Simulation summary

DFT-r2SCAN predicts that the H_i–O_C complex in 4H-carborundum (4H polytype, charge +1, C1 symmetry, atom: the defect's H, with 2 Si as neighbours) (remark: the structure may be metastable in r2SCAN) has a single-atom (Einstein) wavenumber (stiffest axis, with all other atoms held) of 2183 cm-1, a single-atom (Einstein) wavenumber (middle axis, with all other atoms held) of 1019 cm-1 and a single-atom (Einstein) wavenumber (softest axis, with all other atoms held) of 907 cm-1.
HSE06 ΔSCF on r2SCAN+rVV10 geometries gives a C atom (in C3H5O2; bonded to 2 H and 2 C) of reacted EtCOOH (split into C3H5O2 (on Zr) and H (on O)) on hydroxylated monoclinic ZrO2(-111) surface (4.5 bridging OH/nm²) (θ = 0.75 nm⁻²) (remark: its lab check passed, but had no case like this; other products may be lower) a core-level C 1s binding energy (from the vacuum level of the adsorbate-free surface, calibrated to one measured line) of 289.92 eV.
DD-PBE0 on HSE06 geometries predicts that interstitial O in bixbyite In2O3 (space group Ia-3) (charge +1, spin 1/2, about C1 symmetry, nucleus: In with 5 O at 2.07 to 2.20 Å, 2.92 Å from the atom with the most spin) has a quadrupole coupling eQVzz/h of ¹¹⁵In of -136 MHz and a net spin on the atom (in its Voronoi cell) of 0.002 electrons.
PBE0-D3(BJ) predicts that gaseous InF3(NH2Me) has a In-F distance (centre to ligand) of 1.950 Å, a In-N distance (centre to ligand) of 2.256 Å, an intrinsic atomic orbital charge on the central In of 1.60 e and a Bader charge on the central In of 2.04 e.
HSE06 on r2SCAN geometries gives an O atom (bonded to 1 In and 3 Zn; 3.46 Å from the defect) at an O vacancy holding two H (charge +2; as one H on metal and a hydroxyl; the missing O was bonded to 2 In, 1 Ga and 1 Zn; nearest metals Zn at 2.0 Å, Ga at 2.1 Å, In at 2.6 Å, In at 2.7 Å and Ga at 3.3 Å) in low-density amorphous InGaZnO4 (4.75 g/cm³) (remark: such values missed their lab check; a learned potential made the glass) a quadrupole coupling C_Q of ¹⁷O of -1.80 MHz.
DFT-PBEsol predicts that the (0001) facet of Os has a work function of 5.47 eV.
B2GP-PLYP-D3(BJ)//ωB97X-D3(BJ) gives e + IrF(CO) → F + Ir(CO)+ + 2e (dissociative ionization, gas phase) (remark: not checked against measurements) a thermochemical threshold energy at 0 K of 12.78 eV.
B2GP-PLYP-D3(BJ)//ωB97X-D3(BJ) predicts that the gas-phase dissociative electron attachment e⁻ + Hf(NMe2)(OH)2 → Hf(OH)2⁻ + NMe2 (remark: not checked against measurements) has a thermochemical threshold energy at 0 K of 3.69 eV.
r2SCAN+rVV10 gives zb-Al0.75Sc0.25N with 18.8% of the cations replaced by Zn and 6.25% of the N sites left vacant for charge compensation (unstressed, disorder represented by a single Al27Sc12Zn9N45 quasirandom cell) (remark: the same calculation in HSE06 missed its lab check) a theoretical band gap (counting any defect levels) of 1.14 eV.
DFT-r2SCAN gives Sn at the Rh/α-Al2O3 coincidence phase boundary, (111) plane of Rh against the Al-terminated (0001) plane of α-Al2O3 (energetically preferred site, 0.75 nm² of interface per solute atom, 3:1 surface cells matched at 30°, mismatch strain of -2.2% and -2.2% taken up by Al2O3) (remark: an idealized interface, with no sites tried inside the Al2O3; a lower structure may exist; a lower, rearranged form isn't counted; the host has moments that may be an artifact) a shortest Sn-Rh distance from the solute of 2.72 Å, a Bader charge of the Sn solute of 0.94 e and a Voronoi volume of the Sn solute of 14.5 Å³.
RPBE//r2SCAN+rVV10 predicts that the reaction Al(CH3)3(g) → Al(CH3)2* + CH3* (dissociative adsorption; Al(CH3)2 goes to the Ga rest atom and CH3 to the Ga adatom) at an adatom and the nearest rest atom (bare Ga and bare Ga) on bare GaN(0001)-2×2 surface with Ga adatoms (1.05 nm² slab cell) (remark: not checked against measurements) has a reaction energy (from the separated reactants to the product) of -0.84 eV.
HSE06 ΔSCF on r2SCAN geometries predicts that an O atom (neighbours Ga at 1.87 Å (which has 4 O), Ga at 1.89 Å (5 O), In at 2.02 Å (5 O)) in amorphous In-Ga oxide (In:Ga = 1:1) (defect-free, quenched sample 3) (remark: not checked against measurements; a learned potential made the glass) has a core-level O 1s binding-energy shift (relative to its element's mean in the defect-free film) of 0.06 eV.
DFT-PBEsol predicts that polar orthorhombic Hf0.25Zr0.75O2 (space group 29) with cation-site Ba at 6.25% and compensating O vacancies on 3.12% of the O sublattice (unstressed, disorder represented by a single Zr23Hf7Ba2O62 quasirandom cell) (remark: not checked against measurements) has a Hill bulk modulus of 177 GPa and a Hill shear modulus of 90 GPa.
r2SCAN+rVV10 gives the reaction HBr(g) → HBr(surface, split or whole) on initially bare MgO(100), after adsorbing 2.8 HBr per nm² (1.41 nm² cell) (remark: not checked against measurements; a rebuilt layer, which a real surface needn't reach) a mean reaction energy (from zero up to this coverage) of -1.47 eV and a mean reaction energy (from 0.7 per nm² up to this coverage) of -1.46 eV.
RPBE gives the Σ53 (720)[001] symmetric tilt grain boundary in fcc Ir (remark: the same calculation in r2SCAN missed its lab check) a grain boundary energy of 1.816 J/m².
rev-vdW-DF2 gives subsurface H interstitial in Pt(111) (2.1 H/nm², most stable site at a depth of 2.15–4.3 Å) (remark: this method missed its lab check on pure metals) an absorption energy (H taken from gaseous ½ H2, negative if exothermic) of 0.63 eV and an energy relative to H on the surface of 1.13 eV.
B3LYP-D4/C-PCM gives the first transition state in the aqueous cleavage of the Si-O bond of Si(CH3)(OH)2-OSiH3 (a cluster model of a low-k organosilicate) by water (helped by NH3) (3 further explicit waters, etchant at 1 mol/L, associative path; at this point: Si-O forms and H transfer) a Si-O distance (bond to the leaving group) of 1.758 Å, a magnitude of the imaginary frequency of 807 cm-1, a Si-O distance (forming bond) of 1.891 Å and an angle between the forming bond and the bond to the leaving group of 174 degrees.
RPBE//r2SCAN+rVV10 predicts that the reaction Si2H6(g) → SiH3* + SiH3* (dissociative adsorption; SiH3 goes to the P atom and SiH3 to the Si atom) at the two atoms of one dimer (bare Si and bare P) on H/Si(001)-(2×1), H-covered everywhere but the reaction site (2.36 nm² slab cell) (remark: not checked against measurements) has an adsorption energy before reaction (negative if bound) of 0.36 eV and a reaction energy (from the separated reactants to the product) of -0.08 eV.
rev-vdW-DF2 gives the reaction Rh(acac)(cod)* → Rh(CH3C(O)CHC(CH2)O)(cod)* + H* on Rh(111) precovered with 2.5 CH3 per nm² (1.57 nm² cell, acac: acetylacetonate, cod: 1,5-cyclooctadiene) (remark: this method missed its lab check on clean surfaces' barriers; the search may have missed a lower arrangement of the layer) an energy of the transition state less that on the clean surface, both relative to the gas of 0.22 eV.
r2SCAN+rVV10 predicts that the band of the N-H stretch of hydrogen-bonded NH2 bonded to two Si (the lower in wavenumber of 2 such; one mode per cell) at the reacting site before the step N-MoF5* + NH3 → N-MoF4(NH2)* + HF (earlier: MoF6 binds at N-H and loses F as HF; one surface proton had also moved) on β-Si3N4(0001) with 6.0 NH2/nm² and 6.0 NH/nm² (lateral cell size 1.5 nm²) (remark: not checked against measurements) has an infrared intensity (per cell, field normal to the surface) of 5.6 km/mol.
ωB97M-V//ωB97X-D3(BJ) predicts that gaseous Co(NHSi(NH2)3)Cp (remark: a ground state's spin is unsure) has a ground-state spin multiplicity of 4.
optB88-vdW//rev-vdW-DF2 gives IrF4 on the Si-terminated IrSi(011) surface (axes b < a < c) (remark: the same calculation in rev-vdW-DF2 missed its lab check on binding energies; some starts fell apart, so it may be short-lived) a harmonic free energy of adsorption at 10 Pa (200 °C) of -3.29 eV, a harmonic free energy of adsorption at 10 Pa (300 °C) of -3.02 eV and a harmonic free energy of adsorption at 10 Pa (400 °C) of -2.75 eV.
LAK on r2SCAN geometries gives an O atom (neighbours Zn at 1.95 Å (which has 4 O), Ga at 2.14 Å (5 O), In at 2.19 Å (6 O), In at 2.24 Å (6 O); H at 2.24 Å; 2.24 Å from the defect) at interstitial H (charge 0; as H on metal; nearest metals Zn at 1.7 Å, In at 2.6 Å, In at 2.7 Å, Zn at 3.0 Å and Ga at 3.0 Å) in amorphous In-Ga-Zn oxide (In:Ga:Zn = 3:1:2) (remark: a learned potential made the glass; the structure isn't a minimum in HSE06; this form is never the stable one in HSE06) an isotropic ¹⁷O hyperfine coupling of -40.6 MHz, a principal ¹⁷O hyperfine value (smallest in size) of -24.3 MHz, a principal ¹⁷O hyperfine value (middle in size) of -24.9 MHz and a principal ¹⁷O hyperfine value (largest in size) of -72.7 MHz.
DFT-HSE06 gives diffusion of the B interstitial or interstitialcy along the Σ19 (331)[1-10] symmetric tilt grain boundary in diamond-cubic Si (net charge 0 e) (remark: not checked against measurements) a segregation energy from the same defect in bulk Si (negative if bound) of -1.09 eV.
CCSD(T)//ωB97X-D3(BJ) predicts that the gas-phase dissociative ionization e⁻ + AlMe(SMe) → Al(SMe) + CH3⁺ + 2 e⁻ (remark: not checked against measurements) has a thermochemical threshold energy at 0 K of 11.50 eV.
DFT-r2SCAN predicts that interstitial B in α-Ti (space group P63/mmc) (in the lowest form on its migration path) (remark: the same calculation in PBEsol missed its lab check) has a relaxation volume of 10.2 Å³.
transition-state theory with Eckart tunneling on PBE0-D3(BJ)//ωB97X-D3(BJ) predicts that the gas-phase reaction HfCpCl3 + cyclo[OSiH2OSiH2] → Hf(OSiH2OSiH2(cyclo[CHCHCHCHCH]))Cl3 (second reactant: a molecular model of a siloxane ring of two Si; surface modeled: silica) (remark: not checked against measurements) has a log10 of the rate constant in cm³ molecule⁻¹ s⁻¹ (100 °C, high-pressure limit) of -24.4, a log10 of the rate constant in cm³ molecule⁻¹ s⁻¹ (200 °C, high-pressure limit) of -22.5, a log10 of the rate constant in cm³ molecule⁻¹ s⁻¹ (300 °C, high-pressure limit) of -21.2 and a log10 of the rate constant in cm³ molecule⁻¹ s⁻¹ (400 °C, high-pressure limit) of -20.3.
r2SCAN + harmonic transition-state theory predicts that regular O atom near the a-Al2O3/a-In3GaZn2O8 interface (3.9 Å into the amorphous In3GaZn2O8 from interface 1, total charge +1, reaction: O-H → H on another O, sought towards the channel's middle) (remark: one path at one site in one model; may include a change elsewhere in the stack; the products have a lower arrangement; only H's modes are counted, with one too many at the saddle; no tunnelling; not checked against measurements) has a kinetic isotope effect on the reverse rate, hydrogen over deuterium (at 125 °C) of 1.0 and a kinetic isotope effect on the reverse rate, hydrogen over deuterium (at 400 °C) of 1.0.
BEEF-vdW on rev-vdW-DF2 geometries gives an ordered monolayer of the thiol C18H38S (R-SH → RS* + H*, R = octadecyl, H* on a surface anion) on clean AlN(10-10) (remark: not checked against measurements; a small difference, which magnifies errors) a reaction energy per added molecule (on going from 2.59 to 3.24 per nm², negative if favourable) of -4.5 eV and a reaction energy per added molecule (on going from 3.24 to 4.32 per nm², negative if favourable) of -3.3 eV.
r2SCAN+rVV10 predicts that aniline adsorbed on bare wurtzite ZnO(10-10) (molecular adsorption, coverage 0.75 nm⁻²) has a shortest bond from adsorbate N to surface Zn of 2.12 Å, a shortest hydrogen bond (N-H···O, from the adsorbate's H to the acceptor) of 1.98 Å, a largest change in C-N bond length on adsorption of 0.034 Å, a largest change in N-H bond length on adsorption of 0.023 Å and a largest change in C-C bond length on adsorption of 0.015 Å.
ωB97M-V/SMD//B3LYP-D4 predicts that the second intermediate (Int2) for HF2⁻ attack on SiF3-OSiF3 (a cluster representing SiO2) leading to Si–O bond rupture in water (3 further explicit waters, etchant at 1 mol/L, associative path; at this point: adduct) has a Si-O Wiberg bond order (bond to the leaving group) of 0.52, an intrinsic atomic orbital charge on the central Si of 1.99 e and an intrinsic atomic orbital charge on the leaving O of -1.04 e.
PBEsol on HSE06 geometries gives the model's only O atom bonded to two Zn, one Al and one In in the amorphous InGaZn4O7 in a stack of amorphous Al2O3 on amorphous InGaZn4O7 (remark: atoms' shifts narrowly missed their lab check; one small model of the interface) an initial-state O 1s binding-energy shift (relative to the mean line inside the amorphous InGaZn4O7) of 0.22 eV.